clean Cu(100) single-crystal surface, ordered monolayer of the sulfonic acid C12H26O3S (R-SO3H → RSO3* + ½ H2, R = dodecyl), areal density 3.94 nm⁻², 1-molecule supercell; rev-vdW-DF2 (remark: this kind of calculation missed its lab check; such changes were mostly too negative); WF shift vs. uncoated substrate -1.96 eV